DFT results

Compound, Symmetry, Case, Method, Remark, Result
EuC2, I4/mmm, "(100) surface, 7.6 Å film", HISS, doubtful: it includes the strain energy of another functional's geometry, surface energy 0.86 J/m²
tetragonal CuHf₄Si, P4/mcc, -, v2-sregTM, -, density of states within about 0.4 eV of the Fermi level 0.950 states/eV per atom